Computed values

Within PBE+D3(BJ), a (110)-oriented surface of cubic ordered Ba0.75Sr0.25 (Fm-3m) (d_slab = 3.4 Å) is found to have an E_vac − EF of 2.4 eV. A (110)-oriented surface of B2 MnPd (Pm-3m) (d_slab = 17.4 Å) was studied in DFT-LDA (remark: not the ground state), where its E_vac − EF equals 4.8 eV. In the lab, Al (Fm-3m) shows a work function of 4.2 eV (average value). A (10-10)-oriented surface of hcp aluminum (d_slab = 4.9 Å) was studied in MS2, where its E_vac − EF equals 4.0 eV. A (110)-oriented surface of orthorhombic MoNW (Imma) (d_slab = 5.9 Å) was studied in GGA-PBE, where its E_vac − EF equals 4.3 eV.